Calculated properties

HSE run on Sc2Zr2N3 [C2/m], (001) surface, 10.9 Å film finished: mean density of states in a window of roughly ±0.2 eV centred on EF = 0.386 states/eV per atom
GGA-PBEsol run on MgHgS2 [Cm] finished: bulk elastic modulus = 56 GPa
HSE run on Zr₄AsS₅ [C2/m, No. 12] (remark: doubtful: it includes the strain energy of another functional's geometry) finished: formation enthalpy = -1.63 eV atom⁻¹
OFR2 run on titanium tantalum vanadium carbide (Ti₃Ta₄VC₄) [P3m1, No. 156] finished: mean density of states in a window of roughly ±0.4 eV centred on EF = 0.623 states/eV per atom
GGA-PBEsol run on CoPd7 [C2/m], Fe substituting for Co, 1 in 4 finished: mean density of states in a window of roughly ±0.4 eV centred on EF = 1.345 states/eV per atom, spin polarization near the Fermi level = -31.65 %, net spin magnetic moment per cell = 18.57 μ_B, largest single-site spin moment (m_max) = 3.319 μ_B
PET-OMat-S (machine-learned potential) run on BaMnPF [P4/nmm], (100) surface, 3.9 Å film finished: surface energy σ = 0.60 J/m2
r²SCAN run on indium gallium antimonide (In₂Ga₃Sb₅) [F222, No. 22], Ge-for-Ga substitution (Ge_{Ga}) (site 2 of 2), 1 in 9 finished: substitution energy E_sub = 1.24 eV
RS-DDH run on Ga₂In₂PAs₃ [Fmm2, No. 42], neutral As-on-P antisite (As_{P}), 32-atom cell finished: calculated widest DOS gap near the Fermi level EF = 0.615 eV, calculated gap between the highest occupied and lowest unoccupied levels = 0.615 eV
r²SCAN run on Sr-Au-Ag-Ga compound Sr₂Au₃AgGa₄ [C222, No. 21], In-for-Au substitution (In_{Au}) (5-fold site), 1 in 9 finished: mean density of states in a window of roughly ±0.4 eV centred on EF = 0.410 states/eV per atom
SCAN run on HfS3 [P21/m], Ti substituting for Hf, 1 in 8 (remark: doubtful: it includes the strain energy of another functional's geometry) finished: substitution energy E_sub = 0.97 eV
HISS+SOC run on InAlPSb [Cc], (010) surface, 4.2 Å film finished: ionization potential = 5.97 eV
HSE run on lanthanum bismuth nitride (La₇Bi₃N₂) [Cmmm, No. 65], (1 0 0) slab, 7.7 Å film finished: mean density of states in a window of roughly ±0.2 eV centred on EF = 0.706 states/eV per atom
r²SCAN run on SrAuGa2Sn [Imm2] finished: V/N = 23.2 Å3/atom
r²SCAN run on Pd-Au-Al compound Pd₄Au₃Al [Fmmm, No. 69] finished: cell parameter a = 5.817 Å, lattice parameter b = 5.821 Å, length of lattice vector c = 14.85 Å, volumetric mass density = 13.79 g/cm^3, nearest-neighbor distance averaged over all atoms = 2.736 Å, mean bond length at the Pd site for 12-fold coordination = 2.818 Å
r²SCAN run on Rh-Cu compound RhCu₅, (010)-oriented slab, about 7 Å thick, with Ag for the outermost Cu finished: work function φ = 4.49 eV
DFT-LDA run on chromium germanide (CrGe) [P6/mmm, No. 191], (10-10) slab, 18.6 Å film finished: work function φ = 4.71 eV
TM run on Cu3Au-type SnNi₃, Ca-for-Ni substitution (Ca_{Ni}), 16.7% Ca finished: mean density of states in a window of roughly ±0.4 eV centred on EF = 0.793 states/eV per atom
GGA-PBEsol run on Ti-W-Ir compound Ti₆WIr₅ [Cmmm, No. 65] finished: mean density of states in a window of roughly ±0.4 eV centred on EF = 0.871 states/eV per atom
HSE run on V₂WO₅N [Cmm2, No. 35], close pair finished: mean density of states in a window of roughly ±0.4 eV centred on EF = 0.025 states/eV per atom, spin polarization near the Fermi level = 99.45 %, net spin magnetic moment per cell = 6 μ_B, largest single-site spin moment (m_max) = 1.510 μ_B
r²SCAN run on iron aluminum germanide (FeAlGe) [P4/nmm, No. 129], Hg-for-Al substitution (Hg_{Al}), 1 in 8 finished: mean density of states in a window of roughly ±0.4 eV centred on EF = 0.491 states/eV per atom, spin polarization near the Fermi level = -5.63 %, net spin magnetic moment per cell = 11.87 μ_B, largest single-site spin moment (m_max) = 1.911 μ_B
DFT-LDA run on In3Ga3Al2P8 [Pm], neutral P vacancy (site 5 of 8), 32-atom cell (remark: doubtful: the moment doesn't fit the electron count, so bands are partly filled on this k-mesh) finished: net spin magnetic moment per cell = 0.643 μ_B, largest single-site spin moment (m_max) = 0.164 μ_B
GGA-PBEsol run on barium palladium silver antimonide (Ba₂PdAg₃Sb₄) [P-4m2, No. 115], neutral Ba vacancy (V_{Ba}), 30-atom cell finished: mean density of states in a window of roughly ±0.4 eV centred on EF = 0.432 states/eV per atom
r²SCAN-L run on Cd2SPo [I-42d] (remark: doubtful: the gap is so narrow that the bands may be inverted) finished: mh* (harmonic average over directions) = 0.090 m0
r²SCAN run on BeCd4SSe4 [R3m], neutral H interstitial, 40-atom cell finished: maximum host-atom displacement = 0.805 Å
BLYP run on strontium copper zinc silicide (Sr₂Cu₄ZnSi₃) [C222, No. 21], Ge-for-Si substitution (Ge_{Si}) (4-fold site), 1 in 9 finished: mean density of states in a window of roughly ±0.4 eV centred on EF = 0.404 states/eV per atom
HSE03+SOC run on Mg-Pt-Al compound MgPt₂Al [I4/mmm, No. 139], (1 0 0) slab, 8.2 Å film finished: work function φ = 4.49 eV
AM05 run on 6H-TiBaO₃, W-for-Ti substitution (W_{Ti}) (site 1 of 2), 1 in 6 finished: calculated widest DOS gap near the Fermi level EF = 1.761 eV, calculated gap between the highest occupied and lowest unoccupied levels = 0.000 eV [lab value: undoped TiBaO3 (P4mm): band gap 3.25 eV]
GGA-PBEsol run on RaCa2Sb2 [P-3m1], Te substituting for Sb, 1 in 12 (remark: doubtful) finished: net spin magnetic moment per cell = 0.337 μ_B, largest single-site spin moment (m_max) = 0.010 μ_B
r²SCAN run on Pt-Ag compound Pt₇Ag₆ [R-3m, No. 166], (10-11) slab, 13.5 Å film finished: nearest-neighbor distance averaged over all atoms = 2.698 Å, slab thickness between the outermost nuclei = 12.69 Å, minimum distance between any two atoms = 2.604 Å
GW (G0W0 from r²SCAN) run on hafnium titanium sulfide (HfTiS₄) [P2₁, No. 4], (0 0 1) slab, 12.2 Å film finished: calculated bandgap energy = 1.72 eV
GGA-PBEsol run on Ni2CuAl [R-3m], Ag substituting for Ni (next to 3 Al and 9 Ni), 25% Ag finished: mean density of states in a window of roughly ±0.4 eV centred on EF = 0.924 states/eV per atom, spin polarization near the Fermi level = -17.45 %, net spin magnetic moment per cell = 0.531 μ_B, largest single-site spin moment (m_max) = 0.297 μ_B
GGA-PBEsol run on Mg-Sc-In compound MgSc₂In [C2/m, No. 12] finished: calculated bandgap energy = 0.00 eV